DFT results

compound	symmetry	case	method	remark	result
gamma-dicalcium silicate	-	Cl_O center, 8d: 0.16, 0.56, 0.3	r2SCAN with HSE06 band edges	-	PL FWHM (300 K, hole capture, initial charge -1) 0.79 eV
triclinic SrBi6O4(PO4)4	P-1	Sr_Bi center, 2i site at (0.44, 0.79, 0.08)	r2SCAN with HSE06 band edges	further charges may be stable	emission linewidth at room temperature for electron capture by the 0 charge state 0.67 eV
bulk Janus 2H-molybdenum sulfide selenide	-	Re_Mo center	r2SCAN+rVV10 with HSE06 band edges	-	PL FWHM (300 K, hole capture, initial charge 0) 0.23 eV
K2LiInAs2	Cmce	In on Li's site	r2SCAN+rVV10 with HSE06 band edges	further charges may be stable	PL FWHM (300 K, hole capture, initial charge +1) 0.28 eV